Calculated properties

DFT-r2SCAN gives In2 La1 Pd3 (P6₃/mmc) a density of states within about 0.4 eV of the Fermi level of 0.494 states/eV per atom. rMS-RPBEl predicts that Ta substituting for Sn in D019 Ti3Sn (P63/mmc) (1 in 6) has a density of states within about 0.4 eV of the Fermi level of 1.142 states/eV per atom.